Simulation summary

Al (Fm-3m, cubic), cleavage through a sheet of Rh on Al sites in the (111) plane, 3.63 Rh per nm² or 1 per 4 primitive cells of the plane, neutral cell, cut between atomic planes 2.30 Å apart, with Rh on the relaxed surface after cleaving
functional: r2SCAN
q_Bader(Rh): -2.29 e
minimum Rh-Al distance: 2.546 angstrom
Rh height above the topmost host atom: -0.31 angstrom

amorphous InGaZnO4 quenched at 3 K/ps, O atom (of a hydroxyl; neighbours Ga at 1.90 Å (which has 4 O), Ga at 2.03 Å (5 O); H at 0.978 Å; 0.98 Å from the defect) at interstitial H (charge +1; as a hydroxyl; nearest metals Ga at 2.3 Å, Ga at 2.4 Å, In at 2.6 Å, Ga at 3.0 Å and Ga at 3.0 Å), 1 eV broadening, energy scale calibrated to ZnO's measured peak
functional: r2SCAN with a full core hole
remark: such values missed their lab check; a learned potential made the glass
O K-edge absorption threshold (taken at a cross-section of 0.25 Mb): 533.84 eV
centroid energy of the O K-edge absorption spectrum between 528 and 548 eV: 539.66 eV
O K-edge XAS peak position (1st of 2 peaks): 535.8 eV
energy of the 2nd of 2 peaks in the O K-edge XANES: 539.5 eV

Ta (110) surface (Im-3m, cubic), unreconstructed
functional: RPBE on rescaled PBEsol geometries
remark: not checked against measurements
surface energy σ: 2.22 J/m²
lab value: Ta (Im-3m): mean surface energy = 2.5 J/m² (solid-vapor, at the melting point)

amorphous TiO2 with 4.1 OH per nm², H2 adsorbed on a full inhibitor layer of ethanol (bound by EtOH + OH* → C2H5O* + H2O; 4.1 per nm²), 1.46 nm² cell
functional: HSE06-D3(BJ)//r2SCAN+rVV10
remark: r2SCAN+rVV10 missed its lab check on layers' densities and losses; one patch of a glass that a learned potential made
E_ads of the molecule (negative = bound): -0.11 eV

gaseous Mo(C2H4)(CO)5, name: pentacarbonyl(ethylene)molybdenum
functional: ωB97M-V//ωB97X-D3(BJ)
C 2p weight in the excess-electron MO of the fragmented anion: 48 %
Mo 4d weight in the excess-electron MO of the fragmented anion: 20 %
O 2p weight in the excess-electron MO of the fragmented anion: 19 %
fraction of the fragmented anion's excess-electron orbital lying outside the occupied free-atom shells: 7 %
RMS radius of the excess-electron orbital in the fragmented anion: 2.3 angstrom

amorphous In-Ga-Zn-O (In:Ga:Zn = 2:1:1), In atom (bonded to 4 O; 3.44 Å from the defect) at an O vacancy holding one H (charge -1; as H on metal; the missing O was bonded to 3 In and 1 Zn; nearest metals Zn at 1.8 Å, In at 2.2 Å, In at 2.7 Å, In at 2.8 Å and In at 3.4 Å)
functional: r2SCAN
remark: such values missed their lab check, which had only other elements; a learned potential made the glass; it may ionize in a larger cell; metals trap two of the electrons, and in HSE06 such forms are almost never as stable as charge +1
C_Q (e²qQ/h) of ¹¹⁵In: -303 MHz
asymmetry parameter η of the electric field gradient tensor: 0.52

Mo (Im-3m, cubic), Ti on Mo's site at the coherent twin boundary on (112)
functional: PBEsol on r2SCAN geometries
remark: not checked against measurements
E_seg at the site nearest the fault plane, negative for binding: 0.130 eV

Ga on Se's site in free-standing monolayer 2H-MoSe2
functional: r2SCAN+rVV10
remark: not checked against measurements
formation enthalpy of the neutral defect relative to solid Ga and solid Se: 3.19 eV

a regular Al-O bond near the interface of Al2O3 on GaN(0001), 1.6 Å into the amorphous Al2O3 from interface 1, the Ga face, (0001), of GaN against Al2O3, total charge 0, reaction: among the atoms of Al-O + HF, a step that breaks O-Al, Al-O and O-Al and forms Ga-O, O-Al, O-Al, O-Al, Al-O and Al-F
functional: HSE06
remark: one path at one site in one model; a more direct path may be much lower; not checked against measurements
E_TS − E_IS: 0.98 eV
activation energy for the reverse reaction, E_a,r: 1.24 eV

Br substituting for one Ir atom 4.6 Å beneath the stepped Ir(211) surface
functional: r2SCAN+rVV10 on rescaled rev-vdW-DF2 geometries
remark: the same calculation in rev-vdW-DF2 missed its lab check on pure metals
ΔE for host + HBr(g) → host with Br replacing one Ir + ½ H2(g) + Ir(s): 5.27 eV

clean ruthenium (0001) surface, reaction MoCl5 → MoCl4* + Cl* (dissociative adsorption), 1.01 nm² cell
functional: r2SCAN+rVV10
remark: not checked against measurements; other bonds change too
reaction energy ΔE, separated reactants → product: -6.46 eV

grain-boundary diffusion of the Ir self-interstitial atom in CsCl-type IrAl along the Σ3 (112) symmetric [1-10] tilt boundary
functional: r2SCAN
remark: not checked against measurements
migration energy barrier in the [1-10] direction: 1.07 eV
migration energy barrier in the [11-1] direction: 1.46 eV
minimum migration barrier over directions, relative to the bulk value: 0.42 eV
migration barrier in the easiest direction minus the bulk's, plus the segregation energy: -2.53 eV